Simulation summary

Crystal  Symmetry  Case  Method  Result
La3Sb2Te  P-3m1, #164  -  r²SCAN+SOC  DOS within ~0.2 eV of EF 0.367 states/eV per atom
TaVWRu  P4mm, #99  -  DFT (r2SCAN)  DOS within ~0.2 eV of EF 0.418 states/eV per atom; average electron speed at the Fermi level 3.553 10⁵ m/s
YHfB4  Immm, #71  -  mBEEF  DOS within ~0.2 eV of EF 0.189 states/eV per atom
Ti2Pd2Cu2InAl  P-4m2, #115  -  BEEF-vdW  DOS within ~0.2 eV of EF 0.549 states/eV per atom
Sc2Ru2Al  Immm  +1.6% biaxial strain in the (001) plane  hybrid DFT (HSE06)  DOS within ~0.2 eV of EF 0.426 states/eV per atom; E(ε) − E(0) 7.675 meV/atom; mean biaxial stress (tension positive) 4.237 GPa
ZnNi2Si2  I4/mmm  -  HISS  DOS within ~0.2 eV of EF 0.312 states/eV per atom
Ba2IrAgC  P4/mmm, #123  -  optB88-vdW  DOS within ~0.2 eV of EF 0.467 states/eV per atom
Ag  R-3m, #166  -  optPBE-vdW  DOS within ~0.2 eV of EF 0.286 states/eV per atom